Simulation summary

| Compound | Symmetry | Method | Remark | Result |
|---|---|---|---|---|
| La3AlS6 | P3m1 | r²SCAN+SOC | - | hole mass (harmonic mean over directions) 0.567 m_e |
| LiRhS2 | R-3m | DFT (PBEsol) | - | hole mass (harmonic mean over directions) 1.477 m_e; shear modulus (Hill average) 32.41 GPa; Young's modulus (Hill average) 84.71 GPa; elastic constant C11 163.9 GPa; elastic constant C12 66.50 GPa |
| CaCdBa2Se4 | P2/m, monoclinic | AM05 | - | hole mass (harmonic mean over directions) 0.407 m_e |
| ordered ZnSe0.125Te0.875 | P3m1, trigonal | AM05 | - | hole mass (harmonic mean over directions) 0.224 m_e |
| In2S2Se | Imm2, orthorhombic | r2SCAN meta-GGA | - | hole mass (harmonic mean over directions) 1.018 m_e |
| InBiZnS4 | Imma, orthorhombic | r2SCAN meta-GGA | doubtful | hole mass (harmonic mean over directions) 0.761 m_e |
| AuRb2Br | Fm-3m, cubic | PBEsol+SOC | - | hole mass (harmonic mean over directions) 0.900 m_e |
| ordered Mg0.5Zn0.5Al2O4 | R3m, rhombohedral | r²SCAN+D3(BJ)-ATM | - | hole mass (harmonic mean over directions) 1.342 m_e |
| Hg2Pb3S3Te2 | R3m, rhombohedral | vdW-DF | doubtful: the gap is so narrow that the bands may be inverted | hole mass (harmonic mean over directions) 0.493 m_e |
| Cu2TeI3Br3 | P1, triclinic | HSE06+D3(BJ) | doubtful: this method may have relaxed the cell to another structure than the given one | hole mass (harmonic mean over directions) 0.675 m_e; highest zone-centre vibration of the computed cell 201.7 cm⁻¹; energy of mixing from Cu2TeBr6 and Cu2TeI6 in the R-3 structure 1.180 meV/atom |
| InMgNO | Pmc21, orthorhombic | DFT-LDA | doubtful | hole mass (harmonic mean over directions) 1.437 m_e |
| Be2BaAs2 | I4/mmm, tetragonal | EV93 | - | hole mass (harmonic mean over directions) 0.178 m_e |
| CdAlSbSe | R3m | r2SCAN meta-GGA | - | hole mass (harmonic mean over directions) 0.212 m_e |
| LiCaP | P63/mmc | TPSS | - | hole mass (harmonic mean over directions) 0.274 m_e |
| Sr2PBr | I41/amd, tetragonal | DFT-LDA | - | hole mass (harmonic mean over directions) 0.515 m_e; shear modulus (Hill average) 24.89 GPa; Young's modulus (Hill average) 61.60 GPa; elastic constant C11 109.4 GPa; elastic constant C12 14.17 GPa; elastic constant C13 13.95 GPa |
| TlNaS | P3m1, trigonal | PBEsol+D3(BJ) | - | hole mass (harmonic mean over directions) 0.657 m_e; shear modulus (Hill average) 11.12 GPa; Young's modulus (Hill average) 29.22 GPa; elastic constant C11 42.74 GPa; elastic constant C12 16.72 GPa |
| HgLiNaSiSe4 | I-4, tetragonal | r2SCAN meta-GGA | - | hole mass (harmonic mean over directions) 1.223 m_e; highest zone-centre vibration of the computed cell 429.7 cm⁻¹; energy of mixing from Li2HgSiSe4 and Na2HgSiSe4 in the I-42m structure 10.87 meV/atom |
| Cs3Ag2Cl2Br3 | I4/mmm | r2SCAN meta-GGA | - | hole mass (harmonic mean over directions) 1.420 m_e |
| ordered Mg0.5Hg0.5SiSb2 | I-4, tetragonal | DFT (PBEsol) | doubtful: the gap is so narrow that the bands may be inverted | hole mass (harmonic mean over directions) 0.074 m_e |
| ordered Mg0.25Cd0.5Hg0.25O | Cmmm, orthorhombic | TASK | doubtful | hole mass (harmonic mean over directions) 0.806 m_e |
| Tl2GeSeTe | P21/m, monoclinic | r2SCAN meta-GGA | - | hole mass (harmonic mean over directions) 0.457 m_e |
| ordered Cs0.5Rb1.5S | P-4m2, tetragonal | vdW-DF | - | hole mass (harmonic mean over directions) 2.551 m_e |
| ordered AuSn0.5Ge0.5Br3 | R-3, rhombohedral | DFT-LDA | - | hole mass (harmonic mean over directions) 0.233 m_e |
| Cu3TlS2 | P-3m1, trigonal | DFT (PBEsol) | - | hole mass (harmonic mean over directions) 0.688 m_e; shear modulus (Hill average) 11.77 GPa; Young's modulus (Hill average) 30.10 GPa; elastic constant C11 55.01 GPa; elastic constant C12 21.12 GPa |
| ordered Cd0.25Hg0.25Zn0.5S | I-42m, tetragonal | r2SCAN meta-GGA | - | hole mass (harmonic mean over directions) 0.326 m_e |
| LiKO | P4/nmm, tetragonal | DFT-LDA | doubtful | hole mass (harmonic mean over directions) 1.984 m_e |
| AlRbSiO4 | I-4, tetragonal | SCAN+rVV10 | doubtful | hole mass (harmonic mean over directions) 1.936 m_e |
| PdYLiGe | F-43m, cubic | DFT (PBEsol) | - | hole mass (harmonic mean over directions) 0.250 m_e; shear modulus (Hill average) 42.87 GPa; Young's modulus (Hill average) 112.2 GPa; elastic constant C11 135.1 GPa; elastic constant C12 78.49 GPa |
| ZnAt2 | P42/nmc | rVV10 | doubtful | hole mass (harmonic mean over directions) 0.324 m_e |
| Cu3TaSe3Te | R3m | AM05 | - | hole mass (harmonic mean over directions) 0.512 m_e |
| Mg3BaTe4 | P63/mmc, hexagonal | GLLB-SC | - | hole mass (harmonic mean over directions) 0.352 m_e |
| KRbTe | P4/nmm, tetragonal | EV93 | doubtful | hole mass (harmonic mean over directions) 1.632 m_e |